When Ti(OiPr)4 adsorbed on bare TiN(100) (coverage 0.56 per nm², intact) is calculated with rev-vdW-DF2, the shortest interfacial Ti-N bond, adsorbate Ti to substrate N is 1.92 Å.